Calculated properties

When a C atom (bonded to 3 H and C) of intact adsorbed acetic acid on pristine (010) facet of β-phase Ga₂O₃ (adsorbed at an areal density of 0.73/nm²) is calculated with PBEsol ΔSCF on r2SCAN+rVV10 geometries (remark: not checked against measurements; the surface is metastable, as it has a lower form; at best metastable, as a reacted form is lower; a bond of the surface opens), the core-level C 1s binding-energy shift (relative to C bonded to 3 H and C in gaseous AcOH) is -1.34 eV.

We ran G0W0@ωB97X-D3(BJ)//ωB97X-D3(BJ) on gaseous YCl2I (name: dichloroiodoyttrium) (remark: not checked against measurements) and found that its binding energy of occupied level 7 (counted from the highest, with levels of like energy grouped) is 20.7 eV, its binding energy of occupied level 8 (counted from the highest, with levels of like energy grouped) is 24.2 eV and its binding energy of occupied level 9 (counted from the highest, with levels of like energy grouped) is 34.2 eV.

When a Ti atom (bonded to 4 N, and to N of the surface) of intact adsorbed Ti(NMe2)4 on pristine (0001) facet of β-phase Si₃N₄ (adsorbed at an areal density of 0.67/nm²) is calculated with HSE06 ΔSCF on r2SCAN+rVV10 geometries (remark: its lab check passed, but had no case like this; the surface is metastable, as it has a lower form; its calibration, in a metal, may not carry over; at best metastable, as a reacted form is lower; less sure, as electrons probably drifted into a level that the hole pulls down; less sure for a transition metal in a compound), the core-level Ti 2p3/2 binding energy (from the vacuum level of the adsorbate-free surface, calibrated to one measured line) is 462.87 eV.

When Bi at the Σ7 (321)[-111] symmetric tilt grain boundary in bcc Mo (one solute atom per 0.93 nm²) is calculated with RPBE (remark: only its sign in r2SCAN was checked against measurements), the Rice-Wang change in the work of separation per solute atom (negative if embrittling) (solute at its most stable site on either fracture surface) is -2.82 eV.

When gaseous CI4 (name: tetraiodomethane) is calculated with binary-encounter-Bethe (BEB) theory on G0W0 levels//ωB97X-D3(BJ) (remark: not checked against measurements), the total electron-impact ionization cross section at 10 eV is 0.487 Å², the total electron-impact ionization cross section at 12 eV is 3.36 Å², the total electron-impact ionization cross section at 15 eV is 7.93 Å², the total electron-impact ionization cross section at 20 eV is 14.0 Å², the total electron-impact ionization cross section at 30 eV is 20.8 Å² and the total electron-impact ionization cross section at 50 eV is 24.3 Å².

We ran r2SCAN+rVV10 on Al,Ta co-doped antipolar orthorhombic Pbca ZrO₂ with 6.25% Al and 6.25% Ta on the cation sites (polar-phase (001) in-plane lattice, ε∥ = +2%, this phase in its lowest-energy epitaxial orientation, single quasirandom Zr₂₈Al₂Ta₂O₆₄ supercell) and found that its effective coordination number of Al is 4.7, its mean bond length of Al is 1.928 Å, its effective coordination number of Zr is 6.7, its mean bond length of Zr is 2.159 Å, its effective coordination number of Ta is 6.7 and its mean bond length of Ta is 2.056 Å.

When the point defect Ce_Sr in ferroelectric strontium bismuth tantalum oxide is calculated with r2SCAN meta-GGA (remark: the spin is unsure), the unpaired electrons (charge +2) is 0.0, the unpaired electrons (charge +1) is 1 and the local moment on the Ce atom (charge +1, in its PAW sphere) is 0.93 μB.

We ran r2SCAN on r2SCAN+rVV10 geometries on an N atom (bonded to 2 H and C, and to Ti of the surface) of intact adsorbed aniline on hydroxylated anatase TiO2(001), with 4.7 terminal OH per nm² (coverage 0.78 per nm²) (remark: the real surface's full reconstruction is left out) and found that its Bader charge of N (ground state) is -1.25 e, its Bader charge of N (with the core hole, counting its charge) is -1.34 e and its adsorbate's gain of Bader electrons with the core hole (which overstates the charge transfer) is 0.18.

When HfO₂ (polar orthorhombic Pca2₁) doped with Y on 6.25% of the cation sublattice and charge-balanced by vacancies on 1.56% of O sites (polar-phase (111) in-plane lattice, ε∥ = -2%, this phase in its lowest-energy epitaxial orientation, single quasirandom Hf₃₀Y₂O₆₃ supercell) is calculated with DFT-LDA (remark: not checked against measurements), the calculated band gap (counting any defect levels) is 3.3 eV.

When AlP (F-43m) with C on 1.56% of the P sites (3.8×10²⁰ cm⁻³) (periodic array of neutral dopants, at the undoped r2SCAN lattice, no spin-orbit coupling) is calculated with TASK on r2SCAN geometries (remark: the same calculation in HSE06 missed its lab check), the optical effective mass of the holes is 0.631 m_e and the unscreened plasma energy is 0.911 eV.

When an O atom (neighbours Ga at 1.86 Å (which has 4 O), Zn at 1.95 Å (4 O), Zn at 1.95 Å (4 O)) in amorphous In-Ga-Zn-O (In:Ga:Zn = 1:1:4) (defect-free, melt-quenched sample 5, broadened by 1 eV, energy scale aligned to the experimental peak of ZnO) is calculated with r2SCAN with a full core hole (remark: not checked against measurements; a learned potential made the glass), the peak cross-section of the O K-edge absorption (1st of 2 peaks) is 0.99 Mb and the peak cross-section of the O K-edge absorption (2nd of 2 peaks) is 1.04 Mb.

We ran r2SCAN meta-GGA on Ni at the fcc Cu Σ27(115)[11̄0] symmetric tilt grain boundary (most energetically favourable site, 1 impurity atom per 1.00 nm²) and found that its shortest Ni-Cu distance from the solute is 2.42 Å, its Bader charge of the Ni solute is -0.10 e and its Voronoi volume of the Ni solute is 10.8 Å³.

We ran r2SCAN with HSE06 band edges on the point defect Mnᵢ in ferroelectric orthorhombic hafnium(IV) oxide (dopant-favourable growth limit, μ_Mn − μ_Mn(elemental) = 0 eV) (remark: a lower state may be missing; an unsure finite-size correction; not checked against measurements) and found that its formation energy with Fermi level at valence band top (charge +4) is -7.36 eV.

When the aqueous cleavage of the Si-Si bond of Si(OH)3-SiH2CH3 (a cluster model of carbon-doped silicon) by F⁻ (3 extra explicit H2O, [etchant] = 1 M, associative pathway) is calculated with DLPNO-CCSD(T)/CBS//B3LYP-D4 plus ωB97M-V/SMD solvation (remark: this method missed its lab check), the Gibbs energy barrier at 25 °C (largest rise from the reactants or any minimum reached first) is 80.1 kJ/mol and the log10 of the Eyring rate per bond in s⁻¹ (25 °C, 1 mol/L of etchant) is -1.2.

We ran r2SCAN+rVV10 on polar orthorhombic (Pca21) Hf0.5Zr0.5O2 with Y on 6.25% of the cation sites and H on 3.12% of the anion sites (stress-free, one quasi-random Hf15Zr15Y2O62H2 cell) (remark: not checked against measurements) and found that its Hill bulk modulus is 214 GPa and its Hill shear modulus is 109 GPa.

When the Hᵢ–V_Ge pair in germanium-I (at the measured lattice, charge 0, spin 1/2, about Cs symmetry, nucleus: Ge with 3 Ge at 2.46 to 2.48 Å and 1 H at 2.75 Å, with the most spin) is calculated with HSE06 hybrid DFT (remark: probably depends on the cell's size; sensitive to the k-mesh), the net spin on the atom (in its Voronoi cell) is 0.317 electrons, the net s spin on the atom (in its PAW sphere) is 0.048 electrons, the net p spin on the atom (in its PAW sphere) is 0.150 electrons and the net d spin on the atom (in its PAW sphere) is -0.001 electrons.

When an O atom (bonded to 4 Zn; 2.29 Å from the defect) at an O vacancy holding one H (charge +1; as H on metal; the missing O was bonded to 1 Ga and 3 Zn; nearest metals Ga at 1.7 Å, Zn at 2.0 Å, Zn at 2.3 Å, Zn at 2.4 Å and Zn at 3.4 Å) in gallium zinc oxide (amorphous, 1 Ga per 5 Zn) is calculated with HSE06 on r2SCAN geometries (remark: such values missed their lab check; a learned potential made the glass), the quadrupole coupling C_Q of ¹⁷O is 2.62 MHz.

When zirconium(III) nitride [Fm3̄m] (one-dimensional strain normal to (110), laterally clamped) is calculated with r2SCAN meta-GGA (remark: not checked against measurements; in r2SCAN an instability sets in before the peak), the ideal strength in uniaxial strain (first peak of the true stress) is 48.4 GPa, the engineering tensile strain at the peak stress is 27 % and the ratio of the ideal strength to the longitudinal modulus is 0.106.

We ran HSE06 ΔSCF on r2SCAN+rVV10 geometries on a Ga atom (in CH4GaO; bonded to O and C, and to 2 O of the surface) of the adsorbed product of the step O-GaMe2* + H2O → O-GaMe(OH)* + CH4 (earlier: GaMe3 binds at O-H and loses Me as CH4) on hydroxylated (0001) surface of wurtzite ZnO with 5.6 bridging OH groups per nm² (adsorbed at an areal density of 0.92/nm²) (remark: not checked against measurements; the slab has an unscreened polarization field; the product may have lower forms) and found that its core-level Ga 2p3/2 binding-energy shift (relative to Ga bonded to 3 C in gaseous GaMe3) is -2.84 eV.

We ran r2SCAN+rVV10 on Bi/GaAs(110) (single adatom, bare surface) (unreacted on the surface) (remark: this method missed its lab check) and found that its binding energy against the free atom (positive if bound) is 1.77 eV.

When the etch step (*O)Si(OH)3 + H2O(g) → *OH + Si(OH)4(g) (H2O breaking the last Si-O back bond; once the site has reacted with 2 H2O) on amorphous SiO₂ with a free OH density of 1.4 nm⁻² (surface Si with pre-reaction bonds to O of 1.62, 1.63, 1.63 and 1.64 Å, of which the 1.64 Å one breaks, lateral cell area 1.45 nm²) is calculated with transition-state theory on HSE06-D3(BJ)//r2SCAN+rVV10 (remark: r2SCAN+rVV10 missed its lab check on barriers; a higher saddle may lie on the way; one patch of a glass that a learned potential made; one site of one small amorphous model; the barrier may be largely the molecule's release from another site; the products lie above the transition state; the surface is metastable, as it has a lower form), the log10 of the rate of crossing the barrier in s⁻¹ (from the gas at 1 Torr, per free site, 250 °C) is -6.2, the log10 of the rate of crossing the barrier in s⁻¹ (from the gas at 1 Torr, per free site, 600 °C) is -3.0, the log10 of the rate constant of crossing the barrier in s⁻¹ (from the adsorbed state, 25 °C) is -19.7, the log10 of the rate constant of crossing the barrier in s⁻¹ (from the adsorbed state, 250 °C) is -5.5 and the log10 of the rate constant of crossing the barrier in s⁻¹ (from the adsorbed state, 600 °C) is 2.1.

We ran r2SCAN meta-GGA on the 102 O atoms in amorphous In-Ga-Zn-O (In:Ga:Zn = 2:3:1) (quenched, defect-free, sample ID 7) (remark: not checked against measurements; a learned potential made the glass) and found that its mean initial-state O 1s binding-energy shift (of the 3 bonded to 2 In and 1 Zn, relative to the mean of all) is -0.23 eV, its mean initial-state O 1s binding-energy shift (of the 4 bonded to 3 In and 1 Zn, relative to the mean of all) is 0.13 eV, its mean initial-state O 1s binding-energy shift (of the 24 bonded to 1 In and 2 Ga, relative to the mean of all) is 0.09 eV, its mean initial-state O 1s binding-energy shift (of the 8 bonded to 1 In, 2 Ga and 1 Zn, relative to the mean of all) is 0.35 eV and its mean initial-state O 1s binding-energy shift (of the 12 bonded to 1 In, 1 Ga and 1 Zn, relative to the mean of all) is -0.25 eV.

We ran rev-vdW-DF2 on solid Cr(tBu-dad)2 (molecular crystal, space group P1̄, Z = 4 in the primitive cell) (remark: this method missed its lab check on differences between like compounds; this functional's sublimation energies depend on the pseudopotentials) and found that its static sublimation energy (no vibrations) is 128.3 kJ/mol, its sublimation enthalpy at 298 K (estimated as the static energy minus 2RT) is 123.4 kJ/mol, its energy to separate the crystal into unrelaxed molecules is 133.7 kJ/mol and its energy change of a free molecule on relaxing from its shape in the crystal is -5.3 kJ/mol.

When NbC [Fm-3m] (in tension along [100], other stresses relaxed) is calculated with r2SCAN meta-GGA, the distance between the Nb-C neighbours that the load stretches most (at 0% tensile strain) is 2.241 Å, the distance between the Nb-C neighbours that the load stretches most (at 1% tensile strain) is 2.263 Å, the distance between the Nb-C neighbours that the load stretches most (at 2.5% tensile strain) is 2.297 Å and the distance between the Nb-C neighbours that the load stretches most (at 5% tensile strain) is 2.353 Å.